First-principles data

Compound, Space group, System, Method, Remark, Result
Hf2ZrSnS8, C2/m, "sheet, 2 layers", LDA, -, ionisation energy 6.58 eV
Zr8Sn, "I4/mmm, no. 139", -, PBEsol, -, wavenumber of the lowest-lying optical phonon at the Brillouin zone centre (negative if imaginary) 72.63 cm-1
Hg5S2Se3, Cm, -, r2SCAN, -, calculated density 7.673 g/cm3; average nearest-neighbour interatomic distance 2.609 Å; lattice parameter a 14.29 Å; unit cell dimension b 4.308 Å; c-axis lattice parameter 10.55 Å; conventional-cell β 119.6 deg
HgCN2, P21/c, -, LDA, -, calculated widest DOS gap near the Fermi level EF 1.874 eV; calculated gap between the highest occupied and lowest unoccupied levels 1.874 eV
Hf3SSe3Te2, "P3m1, no. 156", "v_Te⁰ defect (site 1 of 2), 36-atom supercell, elemental reference states", PET-OMat-S (machine-learned potential), doubtful: it includes the strain energy of another functional's geometry, formation energy E_f 2.46 eV
(0 1 0)-oriented BaAsF surface, "C2/m, no. 12", d_slab = 6.7 Å, HSE06, -, ionisation energy 2.86 eV
TiTa3Nb2Ge3, "R3, no. 146", -, r2SCAN, -, E_f 0.00 eV atom⁻¹
HfTa5Mo4, P4/mmm, "(101) surface, 6.3 Å film", r²SCAN+SOC, -, work function Φ 3.82 eV
Hf2PtS3Se3, -, "v_S⁰ defect (site 1 of 3) in a sheet, calculated in a cell of 27 atoms", HSE06, -, CBM depth below vacuum 5.43 eV
fergusonite lutetium orthoniobate, -, "Pd_Lu defect, substitution level 1/4", PBEsol+DMFT, -, largest persistent d-electron local moment in the paramagnet 0.779 μ_B; max. instantaneous d moment 1.199 μ_B
rock-salt lead monoselenide, -, "Mo_Pb defect, substitution level 1/16", rev-vdW-DF2, doubtful, ΔE_sub 2.68 eV
Ti2MoGe2Si4, C222, -, PET-OMat-S (machine-learned potential), -, K0 150 GPa